{"formula": "NdNi3Ga2 intermetallic", "sg": "P-62m", "xc": "r²SCAN", "density [g/cm3]": 8.29, "energy above the lowest-energy combination of other phases [meV atom⁻¹]": -10, "total density of states (TDOS) at EF [per eV per atom]": 0.65}
{"formula": "Li2Sc2B2TeO10", "sg": "P21/c", "xc": "r²SCAN", "enthalpy of formation [eV/atom]": -2.60}
{"formula": "titanium vanadium nitride TiV2N3", "sg": "Immm", "xc": "r²SCAN", "enthalpy of formation [eV/atom]": -1.50}
{"formula": "α-NaAlO2", "sg": "R-3m", "xc": "derived from r2SCAN, and from the RPA on the lowest face (on RPBE's orbitals, with r2SCAN's relaxation)", "RPA-based ideal brittle fracture toughness KG [MPa √m]": 0.665}
{"formula": "LiSc(SeO4)2", "sg": "I-4", "xc": "r²SCAN", "enthalpy of formation [eV/atom]": -1.54}
{"formula": "KZnAs", "sg": "P63/mmc", "case": "(11-23) surface", "xc": "r²SCAN", "surface formation energy [J/m2]": 0.50}
{"formula": "Sc6AsS3", "sg": "P21/m", "case": "neutral V_S", "xc": "r²SCAN", "change in net magnetic moment per vacancy [μB]": 1.99}
{"formula": "AgAlP2S6", "sg": "C2", "xc": "r2SCAN+D4", "enthalpy of formation [eV/atom]": -0.54}
{"formula": "HgCd2Te3", "sg": "Cc", "case": "(010) surface", "xc": "band alignment in G0W0 (on r2SCAN's bands)", "G0W0 ionization potential [eV]": 6.06, "depth of the G0W0 conduction band minimum below the vacuum level at the most stable surface [eV]": 5.02}
{"formula": "Cu2SiSe2S", "sg": "Cmc21", "xc": "HSE", "theoretical Eg [eV]": 1.90}
{"formula": "Zn2TeS", "sg": "Cm", "xc": "r2SCAN+rVV10", "largest {hkl} Wulff area fraction [%]": 34, "sphericity of the equilibrium crystal shape": 0.90}
{"formula": "double perovskite Ca2InTaO6", "xc": "HSE", "theoretical Eg^dir [eV]": 5.90, "theoretical band gap in the presence of spin-orbit coupling [eV]": 5.64, "density [g/cm3]": 6.28, "energy above the lowest-energy combination of other phases [meV atom⁻¹]": -8}
{"formula": "barium silver phosphide BaAgP", "sg": "P63/mmc", "case": "(11-24) surface plane", "xc": "r²SCAN", "surface formation energy [J/m2]": 0.70}
{"formula": "yttrium tungsten oxide Y5W2O12", "sg": "C2/m", "xc": "r²SCAN", "enthalpy of formation [eV/atom]": -3.37}
{"formula": "BaAl(BO3)F2", "sg": "P63/m", "xc": "r²SCAN", "density [g/cm3]": 4.47, "energy above the lowest-energy combination of other phases [meV atom⁻¹]": -21, "E_coh [eV/atom]": 6.21}
{"formula": "NbAl3", "sg": "Pm-3m", "xc": "r²SCAN", "volume per atom [A^3/atom]": 15.7}
{"formula": "potassium erbium telluride KErTe2", "sg": "R-3m", "xc": "r2SCAN+rVV10", "incompressibility [GPa]": 33}
{"formula": "MgGa36N36", "sg": "P3m1", "case": "no spin", "xc": "r²SCAN", "enthalpy of formation [eV/atom]": -0.56}
{"formula": "ordered W0.5Mo0.5Si2(110) surface", "sg": "P4/mmm", "xc": "RPBE", "remark": "on (110), next to W, at a higher saddle than the lowest, with the bond at 1.21 Å", "RPBE transition-state energy for N2 dissociation [eV]": 0.904}
{"formula": "NiRh3Cd2 intermetallic", "sg": "R-3m", "xc": "r²SCAN", "remark": "−2.51 eV and −2.04 eV on other faces", "adsorption energy of CO calculated with the r²SCAN functional [eV]": -2.206}
{"formula": "V3MoO6", "sg": "Ia-3", "xc": "r2SCAN+U", "incompressibility [GPa]": 212}
{"formula": "L12 scandium trialuminide", "case": "He_i", "xc": "r²SCAN", "binding energy of a single interstitial He atom [eV]": -3.02, "excess volume of the cell with one added He atom over the pristine cell [Å3]": 10.6, "change in total magnetic moment of the cell on adding one He atom [μB]": 0.00}
{"formula": "BiSbOS2", "sg": "P4/nmm", "xc": "r2SCAN+D4", "enthalpy of formation [eV/atom]": -0.72}
{"formula": "lead sulfide PbS3", "sg": "Aea2", "xc": "r2SCAN+rVV10", "density [g/cm3]": 5.14, "energy above the lowest-energy combination of other phases [meV atom⁻¹]": 70, "E_coh [eV/atom]": 3.35}